[HSE12] FeCo2Ge2 [Pmma], gold-for-cobalt substitution (Au_Co) (11-fold site), 1 out of 12: density of states within about 0.4 eV of the Fermi level = 0.179 states/eV per atom, spin polarisation near the Fermi level = 41.06 %, net spin moment of the cell = 33.99 μB, largest spin moment on one atom = 3.258 μB